First-principles data

GaAl7 (R-3m) / r2SCAN+D3(BJ)-ATM (remark: doubtful: it includes the strain energy of another functional's geometry) / formation energy: 0.02 eV per atom